compound & symmetry & case & functional & result & experiment \\
\hline
YCu$_3$Al$_4$O$_{12}$ & No. 204 & - & r²SCAN & density ρ 5.36 g/cc; E$_{hull}$ (compound itself excluded from the hull) 2 meV atom⁻¹; cohesive energy of the solid 5.61 eV/atom & - \\
RbSbO$_3$ & No. 148 & - & r2SCAN+rVV10 & density ρ 5.19 g/cc; E$_{hull}$ (compound itself excluded from the hull) -47 meV atom⁻¹; cohesive energy of the solid 4.23 eV/atom & - \\
BaSc4GeN3 & Cmcm & - & r²SCAN & density ρ 4.60 g/cc; E$_{hull}$ (compound itself excluded from the hull) 63 meV atom⁻¹; cohesive energy of the solid 5.68 eV/atom; N(E$_F$) 0.17 per eV per atom & - \\
ScHf$_3$Ti$_5$ & No. 189 & - & r²SCAN & density ρ 7.70 g/cc; cohesive energy of the solid 5.16 eV/atom; N(E$_F$) 0.551 per eV per atom & - \\
Ti$_6$Sn$_2$O & No. 164 & - & r²SCAN & density ρ 6.20 g/cc; E$_{hull}$ (compound itself excluded from the hull) -26 meV atom⁻¹; cohesive energy of the solid 5.11 eV/atom; N(E$_F$) 0.75 per eV per atom & - \\
Co$_3$SeS$_5$ & No. 4 & - & r²SCAN & density ρ 5.22 g/cc; E$_{hull}$ (compound itself excluded from the hull) 26 meV atom⁻¹; cohesive energy of the solid 3.91 eV/atom; N(E$_F$) 0.28 per eV per atom & - \\
CdNiPd$_3$O$_8$ & No. 166 & - & r2SCAN+U & density ρ 6.30 g/cc; E$_{hull}$ (compound itself excluded from the hull) 57 meV atom⁻¹ & - \\
TaSi$_2$ & No. 70 & - & r²SCAN & density ρ 9.02 g/cc; E$_{hull}$ (compound itself excluded from the hull) 32 meV atom⁻¹; cohesive energy of the solid 6.19 eV/atom; N(E$_F$) 0.23 per eV per atom & TaSi2 (C40, P6222): density = 9.14 g/cm³ \\
Cs$_2$K$_2$Mg$_3$F$_{10}$ & No. 139 & - & r2SCAN+rVV10 & density ρ 4.05 g/cc; E$_{hull}$ (compound itself excluded from the hull) 5 meV atom⁻¹; cohesive energy of the solid 4.57 eV/atom & - \\
Ba$_3$GeI$_2$ & No. 12 & - & r²SCAN & density ρ 4.56 g/cc; E$_{hull}$ (compound itself excluded from the hull) -38 meV atom⁻¹; cohesive energy of the solid 3.53 eV/atom & - \\
SrIrO$_4$ & No. 62 & - & r²SCAN & density ρ 6.14 g/cc; E$_{hull}$ (compound itself excluded from the hull) 65 meV atom⁻¹; cohesive energy of the solid 4.96 eV/atom & - \\
MgTiN$_2$ & No. 129 & - & r²SCAN & density ρ 3.48 g/cc; E$_{hull}$ (compound itself excluded from the hull) 77 meV atom⁻¹; cohesive energy of the solid 5.48 eV/atom & - \\
c-BAs & - & - & r²SCAN & density ρ 5.19 g/cc; E$_{hull}$ (compound itself excluded from the hull) 22 meV atom⁻¹; cohesive energy of the solid 4.61 eV/atom & density = 5.22 g/cm³ (zincblende, 300 K) \\
ZnSiO$_2$(OH)$_2$ & No. 13 & - & r2SCAN+D4 & density ρ 3.34 g/cc & - \\
La3AgSnS7 & P63 & - & r²SCAN & density ρ 5.00 g/cc; E$_{hull}$ (compound itself excluded from the hull) -17 meV atom⁻¹; cohesive energy of the solid 4.97 eV/atom & density = 5.158 g/cm³ (hexagonal, X-ray density) \\
ScSe$_2$ & No. 164 & - & r2SCAN+D4 & density ρ 4.55 g/cc; E$_{hull}$ (compound itself excluded from the hull) 276 meV atom⁻¹; N(E$_F$) 0.74 per eV per atom & - \\
Sm$_2$Ti$_3$O$_9$ & No. 165 & - & r²SCAN & density ρ 5.81 g/cc; E$_{hull}$ (compound itself excluded from the hull) 59 meV atom⁻¹ & - \\
Nd2O3 & Pnma & no spin & r²SCAN & density ρ 7.60 g/cc & Nd2O3 (P-3m1): density = 7.31 g/cm³ \\
UB$_6$O$_{12}$ & No. 14 & - & r²SCAN & density ρ 2.41 g/cc; E$_{hull}$ (compound itself excluded from the hull) 33 meV atom⁻¹; cohesive energy of the solid 6.70 eV/atom & - \\
CsPtGa2 & P-3m1 & - & r2SCAN+rVV10 & density ρ 6.52 g/cc; cohesive energy of the solid 3.68 eV/atom; N(E$_F$) 0.514 per eV per atom & - \\
LuFe$_2$SiC & No. 63 & - & r²SCAN & density ρ 8.35 g/cc; E$_{hull}$ (compound itself excluded from the hull) -21 meV atom⁻¹; cohesive energy of the solid 5.64 eV/atom; N(E$_F$) 0.33 per eV per atom & - \\
TiFeSb & No. 186 & - & r²SCAN & density ρ 7.27 g/cc; E$_{hull}$ (compound itself excluded from the hull) 121 meV atom⁻¹; cohesive energy of the solid 4.22 eV/atom; N(E$_F$) 0.48 per eV per atom & - \\
LiRh$_5$In$_6$ & No. 59 & - & r2SCAN+rVV10 & density ρ 10.22 g/cc; E$_{hull}$ (compound itself excluded from the hull) 6 meV atom⁻¹; cohesive energy of the solid 4.37 eV/atom; N(E$_F$) 0.35 per eV per atom & - \\
HfSi$_2$N$_4$ & No. 164 & - & r2SCAN+rVV10 & density ρ 6.33 g/cc; E$_{hull}$ (compound itself excluded from the hull) 207 meV atom⁻¹; cohesive energy of the solid 6.41 eV/atom & - \\